{"formula": "K₃Lu(BO₃)₂", "sg": "Pnnm", "xc": "r²SCAN", "ΔE_f [eV atom⁻¹]": -2.69}